Calculated properties

[DFT-HSE06] elemental silicon-I, substitutional Au impurity paired with O in an interstitial position, charge 0, spin 1/2, about Cs symmetry, nucleus: Si with 4 Si at 2.36 Å, 3.83 Å from the atom with the most spin, mean of 2 alike (remark: the isotropic part lacks core polarization): ²⁹Si isotropic hf coupling (Axx + Ayy + Azz)/3 = -23.1 MHz, axial component b of the ²⁹Si hyperfine tensor (A∥ = a + 2b) = -4.49 MHz
[PBE0-D3(BJ)//ωB97X-D3(BJ)] the gas-phase ion-pair formation e⁻ + AgI → Ag⁺ + I⁻ + e⁻ (remark: not checked against measurements): minimum energy thermochemically required for the reaction at 0 K = 7.05 eV
[r²SCAN+rVV10] substrate-free TiO2 film (tetragonal rutile, P42/mnm) with (001) orientation and 10 layers of cations, 2×2 slab, coverage of 8 H2O per 84 Å² on each face (remark: not checked against measurements; sensitive to the arrangement of H): absolute value of the vacuum-level discontinuity across the film = 0.02 eV, ΔIP vs. bare film (bulk VBM reference, mean of both surfaces) = 0.13 eV
[rev-vdW-DF2] monolayer H-WTe2 on a polar monolayer of α-In2Se3, 2×2 on √3×√3 cells, rotated by 30°, the polar layer strained to fit, as the polar layer's dipole switches from away from H-WTe2 to toward it (remark: not checked against measurements; rough, as the gap is nearly or fully closed): energy change per unit area = 2.05 meV Å⁻², ESP step change (top-side vacuum minus bottom-side vacuum) = 1.843 V, change in the valence band offset (H-WTe2's edge minus the polar layer's) = -0.778 eV, change in the conduction band offset (H-WTe2's edge minus the polar layer's) = -0.739 eV, change in the mean electrostatic potential at H-WTe2's atoms relative to the polar layer's = 0.748 V
[r²SCAN-D4/SMD//B3LYP-D4] the aqueous cleavage of the Al-N bond of [Al(OH)3-NH2]⁻ (a cluster model of AlN in an alkali) by OH⁻, 3 further explicit waters, etchant at 1 mol/L, hydrolysis (remark: this method missed its lab check; continuum solvation is poor at so high a charge; the metal has fewer neighbors than in many solids, so may react far more easily than its film; the metal may hold too few waters; ωB97M-V's barriers on metals are below measured ones): activation free energy at 25 °C (largest rise from the reactants or any earlier minimum) = 7.9 kJ/mol, log10 of the Eyring rate constant per bond (s⁻¹) at 25 °C and 1 M etchant = 11.4
[DFT-r2SCAN] amorphous In-Ga-Zn oxide (In:Ga:Zn = 1:1:4), Zn atom (bonded to 4 O; 2.47 Å from the defect) at an O vacancy (charge 0; the missing O was bonded to 1 In and 3 Zn; nearest metals Zn at 1.5 Å, Zn at 1.7 Å, In at 1.9 Å, Zn at 2.5 Å and Zn at 3.6 Å) (remark: not checked against measurements; a learned potential made the glass; with the core hole its sign may differ): initial-state zinc 1s core-electron binding energy minus its mean value in the film without defects = 0.16 eV, initial-state contribution to the Zn 1s binding energy shift, referenced to the same atom with no defect present = 0.37 eV
[harmonic transition-state theory on r²SCAN+rVV10//rev-vdW-DF2] the reaction SiCl2SiCl3* → SiCl3* + SiCl2* on Ni/Si-terminated NiSi(111) (remark: the same calculation in rev-vdW-DF2 missed its lab check on barriers; an earlier saddle may be higher): lg(k_fwd/s⁻¹) at 200 °C = 8.3, lg(k_fwd/s⁻¹) at 300 °C = 9.0, lg(k_fwd/s⁻¹) at 400 °C = 9.5, base-10 logarithm of the per-site reverse rate constant in s⁻¹ at 300 °C and unit coverages = 1.1
[transition-state theory on optB88-vdW//r²SCAN+rVV10] wz-CoO(0001) with 5.7 bridging OH nm⁻², as a model of the native oxide on cobalt, reaction [C6H6N]* + Hf(NMe2)4 → NMe2* + [C6H6N]Hf(NMe2)3 (Hf(NMe2)4 = tetrakis(dimethylamido)hafnium) at a full inhibitor layer of aniline (bound by aniline + OH* → C6H6N* + H2O; 3.6 per nm²), less one molecule per cell,, lateral cell area 1.40 nm², under 10 Pa of gas (remark: not checked against measurements; a higher saddle may lie on the way; from a constrained structure, not a true saddle; the products lie above the transition state; the top may be a constrained point on the way into the layer; this method nearly closes the oxide's gap; with estimated vibrations): Arrhenius parameter Ea for the rate constant from the adsorbed state at 250 °C = 0.67 eV, log10 of the rate constant from the adsorbed state in s⁻¹ at 250 °C = 5.6, log10 of the fraction of impinging molecules that react at 250 °C = -3.9
[RPBE-D3//r²SCAN+rVV10] Hf(NEt2)4 adsorbed on amorphous Si3N4 with 4.3 NH2 and 4.3 NH per nm², coverage 0.43 per nm², intact (remark: not checked against measurements; one small patch, and a learned potential made the glass; the surface is metastable, as it has a lower form): adsorption energy E_ads (negative = exothermic) = -1.16 eV
[scalar-relativistic r²SCAN] single gas-phase pair of neutral As and Mo atoms, for the lowest state found, signed by the polarity of the molybdenum end: net electric dipole at a pair distance of 2.2 Å = 3.30 D
[HSE06 on r²SCAN geometries] non-crystalline In–Ga–Zn oxide with [In]:[Ga]:[Zn] = 2:1:1, Zn atom (neighbours O at 1.87, 1.93, 1.96 and 1.99 Å; nearest metal In at 3.05 Å; 3.72 Å from the defect) at interstitial H (charge 0; as H on metal; nearest metals Zn at 1.7 Å, In at 2.1 Å, Zn at 2.6 Å, In at 2.8 Å and In at 3.0 Å) (remark: a learned potential made the glass; the structure isn't a minimum in HSE06; the isotropic part lacks core polarization; this form is never the stable one in HSE06): isotropic ⁶⁷Zn hyperfine coupling constant = -6.6 MHz, ⁶⁷Zn HFC tensor principal value of least magnitude = -5.1 MHz, ⁶⁷Zn hyperfine tensor eigenvalue of second-largest magnitude = -6.8 MHz, ⁶⁷Zn hyperfine principal value (largest in magnitude) = -7.8 MHz
[RPBE//rev-vdW-DF2] the reaction CH3C* → CH2C* + H* on N-terminated ε-TaN(10-11) (remark: the barrier may be too low, as DFT didn't follow the whole path; the saddle is mainly another motion than the bond's breaking): forward activation barrier from the adsorbed reactant = 0.96 eV